adsorbate-free Rh (111) facet, surface Rh atom (bonded to 9 Rh, and to N of the adsorbate; 0.1 Å above the adsorbate-free surface's top heavy atom) beside intact adsorbed pyrrole, coverage 1.01 per nm² by r2SCAN ΔSCF on r2SCAN+rVV10 geometries (remark: its lab check passed, but had no case like this) => binding energy Eb of the rhodium 3d5/2 level with respect to the Fermi energy after calibration to one experimental line 307.12 eV, Rh 3d5/2 chemical shift referenced to the substrate's own Rh 3d5/2 line -0.10 eV, initial-state contribution to the Rh 3d5/2 core-level shift relative to the substrate peak -0.27 eV, final-state term of ΔEB(Rh 3d5/2) relative to the substrate peak 0.17 eV